Calculated properties

DFT (PBEsol) gives the (10-10) Ti$_2$GaO surface (P6$_3$/mmc) a surface energy of 1.43 J m-2.